Computed values

Q: What does r²SCAN give for Mg$_4$Pt$_{15}$In (P4/mmm)?
A: The V/N is 15.4 Å^3/atom.

Task: estimate the r2SCAN+rVV10 result for CeNiBi$_2$ (P4/nmm).
Answer: V/N 24.9 Å^3/atom

Task: estimate the r²SCAN result for Ru$_2$Rh$_3$Pt (Cmcm).
Answer: V/N 13.9 Å^3/atom

Task: estimate the r2SCAN+rVV10 result for Ra$_5$SnI$_5$ (C2/m).
Answer: V/N 51.3 Å^3/atom